Zr4Mo in I4/m by WC -> DOS within ~0.2 eV of E_F 1.269 states/eV per atom
ZrAuGa in P63mc by PET-OMat-S (machine-learned potential) -> Hill shear modulus 57.38 GPa, VRH Young's modulus 148.1 GPa, relative total energy (F-43m phase taken as zero) -54.97 meV/atom, ν_VRH 0.290, polycrystalline longitudinal sound velocity 4.301 km s⁻¹, v_t (polycrystal) 2.339 km s⁻¹
InAl3N2As2 in Cm by HSE06 (remark: doubtful: it includes the strain energy of another functional's geometry) -> formation energy -0.46 eV atom⁻¹
Be4SO3 in Amm2, +1% biaxial strain in the (001) plane by r2SCAN -> largest Be–ligand distance in the first coordination shell 1.806 Å, relative change in the (001) interplanar spacing -0.534 %
Ta5Cu in Cmmm by PET-MAD-S 1.6 (machine-learned potential) -> formation energy 0.15 eV atom⁻¹
BeCu2GeTe3Se in P1 by PET-OMat-S (machine-learned potential) -> V/N 24.7 A^3/atom
Sn4STe3 in R-3m, +1% uniaxial strain along [11-20] by r2SCAN0+SOC (remark: doubtful: the cells may be in different spin or electronic states, so their differences needn't come from the stated change) -> calculated E_g (direct) 0.471 eV, energy relative to the unstrained structure 0.355 meV/atom, axial stress under uniaxial loading (tensile positive) 0.883 GPa
CdAgPt2In2 in P-4m2 by HSE06 -> bulk modulus B_0 96 GPa
Ni2PdO4 in Cmmm by SevenNet-0 (machine-learned potential) (remark: not the ground state) -> bulk modulus B_0 152 GPa
ScZr2Al6 in P6/mmm by AM05 -> DOS within ~0.2 eV of E_F 0.372 states/eV per atom
SbAsP2 in Cm by r2SCAN+D3(BJ) -> V/N 25.2 A^3/atom
MoRuAu in I4mm by LAK -> formation energy 0.24 eV atom⁻¹
LaYCu2O6 in R32 by PBEsol -> V/N 10.9 A^3/atom
CaPbMo2O8 in I-4 by PBEsol+U -> calculated energy gap 3.08 eV
Sr2HgP2 in I4/mmm by BLYP -> V/N 33.1 A^3/atom
MgSc2Au in P4/mmm by MACE-MPA-0 (machine-learned potential) -> V/N 21.2 A^3/atom